VSe2F5 [P-1]; DFT-HSE06; computed minimum direct energy gap: 1.00 eV
Pb2PO4I [P21/c]; DFT-HSE06; computed minimum direct energy gap: 3.84 eV; computed E_g^SOC: 3.21 eV; computed direct gap E_g,dir with spin-orbit coupling included: 3.22 eV
YSrSe2F [P4/nmm]; DFT-HSE06; computed minimum direct energy gap: 0.79 eV; computed E_g^SOC: 0.68 eV
TlAsO3 [P-31c]; DFT-HSE06; computed minimum direct energy gap: 3.48 eV; computed E_g^SOC: 2.82 eV; computed direct gap E_g,dir with spin-orbit coupling included: 3.32 eV
(C6H12N10)Cl2 [P-1]; DFT-HSE06; computed minimum direct energy gap: 3.18 eV; computed E_g^SOC: 3.01 eV
MnGa2TeSe3 [P1]; DFT-HSE06; computed minimum direct energy gap: 2.49 eV; computed E_g^SOC: 2.43 eV
RhCa7N6 [Ibam]; DFT-HSE06; computed minimum direct energy gap: 1.31 eV
MgP4 [P21/c]; DFT-r2SCAN; computed minimum direct energy gap: 0.91 eV
Sr2HfSe4 [Pbam]; r2SCAN+rVV10; computed minimum direct energy gap: 1.35 eV; computed E_g^SOC: 1.29 eV
CaRbAsO4 [Cmcm]; DFT-HSE06; computed minimum direct energy gap: 5.56 eV; computed E_g^SOC: 5.56 eV
KPrS2 [R-3m]; DFT-HSE06 (remark: 4f levels left out); computed minimum direct energy gap: 3.61 eV
Fe4Te3Se [Imm2]; DFT-HSE06; computed minimum direct energy gap: 0.91 eV
SnZn2K4Ge [Amm2]; DFT-r2SCAN; computed minimum direct energy gap: 0.76 eV; computed E_g^SOC: 0.48 eV
InHg2AgS4 [Cm]; DFT-HSE06; computed minimum direct energy gap: 0.69 eV; computed E_g^SOC: 0.68 eV; computed direct gap E_g,dir with spin-orbit coupling included: 0.68 eV
MgSb2Se4 [C2/m]; DFT-HSE06; computed minimum direct energy gap: 1.55 eV; computed E_g^SOC: 1.21 eV; computed direct gap E_g,dir with spin-orbit coupling included: 1.48 eV
CaIrTeO6 [P-31c]; DFT-r2SCAN; computed minimum direct energy gap: 0.44 eV
C11H11NO2 [P21/m]; DFT-HSE06; computed minimum direct energy gap: 3.97 eV; computed E_g^SOC: 3.90 eV
InCuLa2Se5 [Cmc21]; DFT-r2SCAN; computed minimum direct energy gap: 0.16 eV
TlCs2IBr2 [I4/mmm]; DFT-HSE06; computed minimum direct energy gap: 3.53 eV; computed E_g^SOC: 3.09 eV; computed direct gap E_g,dir with spin-orbit coupling included: 3.09 eV
Cu3SrLi4F12 [Im-3]; DFT-HSE06; computed minimum direct energy gap: 5.75 eV
Ag3LaP2S8 [C2/c]; DFT-HSE06; computed minimum direct energy gap: 3.11 eV; computed E_g^SOC: 3.04 eV
Cm2TeS2 [P-3m1]; DFT-HSE06; computed minimum direct energy gap: 2.45 eV; computed E_g^SOC: 2.21 eV
vacancy-ordered double perovskite TiCs2I6; DFT-HSE06; computed minimum direct energy gap: 1.83 eV; computed E_g^SOC: 1.63 eV; computed direct gap E_g,dir with spin-orbit coupling included: 1.68 eV; vs experiment: band gap 1.02 eV
RbCsHBr3 [Cmcm]; DFT-HSE06; computed minimum direct energy gap: 5.13 eV; computed E_g^SOC: 5.01 eV; computed direct gap E_g,dir with spin-orbit coupling included: 5.01 eV